First-principles data

formula; space group; system; functional; remark; ballistic conductance (Fermi level shifted by -0.2 eV) [G₀]; ballistic conductance (Fermi level shifted by -0.1 eV) [G₀]; ballistic conductance (Fermi level shifted by +0.1 eV) [G₀]; ballistic conductance (Fermi level shifted by +0.2 eV) [G₀]
PdSi; Pnma; unsupported Ø 0.97 nm nanowire with [100] axial orientation, made, 28 atoms per repeat, as Pd14Si14, 300 K, current along the wire; PBEsol on rescaled r²SCAN geometries; "not checked against measurements; partly reconstructed from the ideal cut"; 2.25; 3.42; 3.04; 3.92